When interstitial H in amorphous In-Ga-Zn oxide (In:Ga:Zn = 1:4:1) (174-atom sample no. 7, Fermi level at the conduction band minimum, against ½H2) is calculated with DFT-r2SCAN (remark: a learned potential made the glass; the activation energy is too high, to judge by measurements), the sum of the lowest formation energy and the long-range migration barrier, charge +1 is 0.43 eV.

When H interstitial in amorphous Ga-Zn-O (Ga:Zn = 1:1) (162-atom cell, configuration 8, Fermi energy at the conduction band edge, ½H<sub>2</sub> reference) is calculated with DFT-r2SCAN (remark: a learned potential made the glass; the activation energy is too high, to judge by measurements), the sum of the lowest formation energy and the long-range migration barrier, charge +1 is 0.48 eV.

When interstitial H in amorphous InGaZnO4 of low density (4.75 g/cm³) (168-atom sample no. 4, Fermi level at the conduction band minimum, against ½H2) is calculated with DD-PBE0 (remark: a learned potential made the glass; the activation energy is too high, to judge by measurements), the sum of the lowest formation energy and the long-range migration barrier, charge +1 is 1.22 eV.

We ran HSE06 (relaxed in HSE06) on interstitial hydrogen in amorphous indium gallium zinc oxide (In:Ga:Zn = 5:1:6) (162-atom cell, configuration 4, Fermi energy at the conduction band edge, ½H<sub>2</sub> reference) (remark: a learned potential made the glass; the activation energy is too high, to judge by measurements) and found that its sum of the lowest formation energy and the long-range migration barrier, charge +1 is 0.11 eV.

When an O vacancy in amorphous In-Ga-Zn oxide (In:Ga:Zn = 1:2:1) (171-atom sample no. 4, Fermi level at the conduction band minimum, against ½O2) is calculated with DFT-r2SCAN (remark: a learned potential made the glass; not checked against measurements; corrected for the glass's own relaxation), the sum of the lowest formation energy and the long-range migration barrier, charge +2 is 3.64 eV.

We ran DD-PBE0 on O-site vacancy in the amorphous phase of Ga<sub>2</sub>O<sub>3</sub> (180-atom cell, configuration 6, Fermi energy at the conduction band edge, ½O<sub>2</sub> reference) (remark: a learned potential made the glass; not checked against measurements; corrected for the glass's own relaxation) and found that its sum of the lowest formation energy and the long-range migration barrier, charge +2 is 6.27 eV.

When O-site vacancy in amorphous quaternary In–Ga–Zn–O, In:Ga:Zn = 10:1:1 (177-atom cell, configuration 2, Fermi energy at the conduction band edge, ½O<sub>2</sub> reference) is calculated with DFT-r2SCAN (remark: a learned potential made the glass; not checked against measurements), the sum of the lowest formation energy and the long-range migration barrier, charge +2 is 2.41 eV.

When oxygen vacancy in amorphous gallium–zinc oxide (Ga:Zn atomic ratio 5:1) (averaged over samples, Fermi level at E<sub>C</sub>, chemical potential from ½O<sub>2</sub>) is calculated with DFT-HSE06 (remark: a learned potential made the glass; not checked against measurements), the sum of the lowest formation energy and the long-range migration barrier, charge +2 is 5.11 eV.

When interstitial H in amorphous In-Ga-Zn oxide (In:Ga:Zn = 1:3:2) (168-atom sample no. 7, Fermi level at the conduction band minimum, against ½H2) is calculated with DFT-HSE06 (remark: a learned potential made the glass; the activation energy is too high, to judge by measurements), the sum of the lowest formation energy and the long-range migration barrier, charge +1 is 0.65 eV.

We ran HISS on O-site vacancy in amorphous quaternary In–Ga–Zn–O, In:Ga:Zn = 3:1:1 (168-atom cell, configuration 5, Fermi energy at the conduction band edge, ½O<sub>2</sub> reference) (remark: a learned potential made the glass; not checked against measurements; corrected for the glass's own relaxation) and found that its sum of the lowest formation energy and the long-range migration barrier, charge +2 is 4.18 eV.

We ran HISS on oxygen vacancy in amorphous gallium–zinc oxide (Ga:Zn atomic ratio 1:5) (150-atom cell, configuration 7, Fermi energy at the conduction band edge, ½O<sub>2</sub> reference) (remark: a learned potential made the glass; not checked against measurements; corrected for the glass's own relaxation) and found that its sum of the lowest formation energy and the long-range migration barrier, charge +2 is 4.94 eV.

When an O vacancy in amorphous In-Zn oxide (In:Zn = 1:1) (162-atom sample no. 4, Fermi level at the conduction band minimum, against ½O2) is calculated with HSE06 (relaxed in HSE06) (remark: a learned potential made the glass; not checked against measurements; the highest saddle's energy is only estimated), the sum of the lowest formation energy and the long-range migration barrier, charge +2 is 2.80 eV.

We ran HSE06 (relaxed in HSE06) on O-site vacancy in amorphous quaternary In–Ga–Zn–O, In:Ga:Zn = 2:3:1 (174-atom cell, configuration 1, Fermi energy at the conduction band edge, ½O<sub>2</sub> reference) (remark: a learned potential made the glass; not checked against measurements) and found that its sum of the lowest formation energy and the long-range migration barrier, charge +2 is 3.81 eV.

We ran HISS on interstitial hydrogen in amorphous indium gallium zinc oxide (In:Ga:Zn = 2:1:3) (162-atom cell, configuration 3, Fermi energy at the conduction band edge, ½H<sub>2</sub> reference) (remark: a learned potential made the glass; the activation energy is too high, to judge by measurements) and found that its sum of the lowest formation energy and the long-range migration barrier, charge +1 is 0.65 eV.

We ran HISS on interstitial H in amorphous Ga-Zn oxide (Ga:Zn = 1:2) (mean over samples, Fermi level at the conduction band minimum, against ½H2) (remark: a learned potential made the glass; the activation energy is too high, to judge by measurements) and found that its sum of the lowest formation energy and the long-range migration barrier, charge +1 is 1.11 eV.

When oxygen vacancy in amorphous indium–zinc oxide (In:Zn atomic ratio 1:3) (153-atom cell, configuration 4, Fermi energy at the conduction band edge, ½O<sub>2</sub> reference) is calculated with DFT-HSE06 (remark: a learned potential made the glass; not checked against measurements), the sum of the lowest formation energy and the long-range migration barrier, charge +2 is 3.25 eV.

When interstitial H in amorphous In-Ga-Zn oxide (In:Ga:Zn = 4:2:3) (168-atom sample no. 5, Fermi level at the conduction band minimum, against ½H2) is calculated with HSE06 (relaxed in HSE06) (remark: a learned potential made the glass; the activation energy is too high, to judge by measurements; the highest saddle's energy is only estimated), the sum of the lowest formation energy and the long-range migration barrier, charge +1 is 0.25 eV.

We ran DFT-r2SCAN on O-site vacancy in amorphous quaternary In–Ga–Zn–O, In:Ga:Zn = 1:1:2 (averaged over samples, Fermi level at E<sub>C</sub>, chemical potential from ½O<sub>2</sub>) (remark: a learned potential made the glass; not checked against measurements) and found that its sum of the lowest formation energy and the long-range migration barrier, charge +2 is 3.44 eV.

We ran DFT-HSE06 on interstitial hydrogen in amorphous indium gallium zinc oxide (In:Ga:Zn = 1:3:6) (154-atom cell, configuration 8, Fermi energy at the conduction band edge, ½H<sub>2</sub> reference) (remark: a learned potential made the glass; the activation energy is too high, to judge by measurements) and found that its sum of the lowest formation energy and the long-range migration barrier, charge +1 is 0.42 eV.

When an O vacancy in amorphous In-Ga-Zn oxide (In:Ga:Zn = 5:1:3) (mean over samples, Fermi level at the conduction band minimum, against ½O2) is calculated with HSE06 (relaxed in HSE06) (remark: a learned potential made the glass; not checked against measurements), the sum of the lowest formation energy and the long-range migration barrier, charge +2 is 2.91 eV.

We ran HSE06 (relaxed in HSE06) on oxygen vacancy in amorphous indium–zinc oxide (In:Zn atomic ratio 1:2) (156-atom cell, configuration 1, Fermi energy at the conduction band edge, ½O<sub>2</sub> reference) (remark: a learned potential made the glass; not checked against measurements; the highest saddle's energy is only estimated) and found that its sum of the lowest formation energy and the long-range migration barrier, charge +2 is 3.00 eV.

We ran HSE06 (relaxed in HSE06) on interstitial H in amorphous In-Ga-Zn oxide (In:Ga:Zn = 2:2:1) (168-atom sample no. 5, Fermi level at the conduction band minimum, against ½H2) (remark: a learned potential made the glass; the activation energy is too high, to judge by measurements) and found that its sum of the lowest formation energy and the long-range migration barrier, charge +1 is 0.16 eV.

We ran HSE06 (relaxed in HSE06) on H interstitial in amorphous In-Ga-O (In:Ga = 1:5) (180-atom cell, configuration 5, Fermi energy at the conduction band edge, ½H<sub>2</sub> reference) (remark: a learned potential made the glass; the activation energy is too high, to judge by measurements) and found that its sum of the lowest formation energy and the long-range migration barrier, charge +1 is 0.90 eV.

We ran HISS on O-site vacancy in amorphous quaternary In–Ga–Zn–O, In:Ga:Zn = 4:1:1 (174-atom cell, configuration 1, Fermi energy at the conduction band edge, ½O<sub>2</sub> reference) (remark: a learned potential made the glass; not checked against measurements; the highest saddle's energy is only estimated) and found that its sum of the lowest formation energy and the long-range migration barrier, charge +2 is 3.61 eV.

We ran DD-PBE0 on an O vacancy in amorphous In-Zn oxide (In:Zn = 2:1) (168-atom sample no. 1, Fermi level at the conduction band minimum, against ½O2) (remark: a learned potential made the glass; not checked against measurements) and found that its sum of the lowest formation energy and the long-range migration barrier, charge +2 is 2.78 eV.

We ran HSE06 (relaxed in HSE06) on interstitial hydrogen in amorphous indium gallium zinc oxide (In:Ga:Zn = 3:1:2) (168-atom cell, configuration 5, Fermi energy at the conduction band edge, ½H<sub>2</sub> reference) (remark: a learned potential made the glass; the activation energy is too high, to judge by measurements; the highest saddle's energy is only estimated) and found that its sum of the lowest formation energy and the long-range migration barrier, charge +1 is 0.13 eV.

We ran DFT-r2SCAN on an O vacancy in amorphous In-Ga-Zn oxide (In:Ga:Zn = 2:1:1) (171-atom sample no. 1, Fermi level at the conduction band minimum, against ½O2) (remark: a learned potential made the glass; not checked against measurements; corrected for the glass's own relaxation) and found that its sum of the lowest formation energy and the long-range migration barrier, charge +2 is 3.24 eV.

We ran DFT-HSE06 on H interstitial in amorphous In-Ga-O (In:Ga = 3:1) (180-atom cell, configuration 2, Fermi energy at the conduction band edge, ½H<sub>2</sub> reference) (remark: a learned potential made the glass; the activation energy is too high, to judge by measurements) and found that its sum of the lowest formation energy and the long-range migration barrier, charge +1 is -0.14 eV.

We ran DFT-r2SCAN on oxygen vacancy in amorphous indium–zinc oxide (In:Zn atomic ratio 5:1) (174-atom cell, configuration 4, Fermi energy at the conduction band edge, ½O<sub>2</sub> reference) (remark: a learned potential made the glass; not checked against measurements; corrected for the glass's own relaxation) and found that its sum of the lowest formation energy and the long-range migration barrier, charge +2 is 2.29 eV.

When oxygen vacancy in amorphous indium–gallium oxide (In:Ga atomic ratio 1:2) (180-atom cell, configuration 3, Fermi energy at the conduction band edge, ½O<sub>2</sub> reference) is calculated with DD-PBE0 (remark: a learned potential made the glass; not checked against measurements; the highest saddle's energy is only estimated), the sum of the lowest formation energy and the long-range migration barrier, charge +2 is 4.58 eV.

We ran HSE06 (relaxed in HSE06) on H interstitial in amorphous In-Ga-O (In:Ga = 2:1) (180-atom cell, configuration 8, Fermi energy at the conduction band edge, ½H<sub>2</sub> reference) (remark: a learned potential made the glass; the activation energy is too high, to judge by measurements) and found that its sum of the lowest formation energy and the long-range migration barrier, charge +1 is 0.16 eV.

When H interstitial in amorphous In-Sn-O (In:Sn = 9:1) (153-atom cell, configuration 5, Fermi energy at the conduction band edge, ½H<sub>2</sub> reference) is calculated with HISS (remark: a learned potential made the glass; the activation energy is too high, to judge by measurements), the sum of the lowest formation energy and the long-range migration barrier, charge +1 is -0.03 eV.